First-principles data

trigonal SrNa2Se2 in P-3m1, no. 164 / r2SCAN+rVV10 / volume per atom: 27.3 Å^3/atom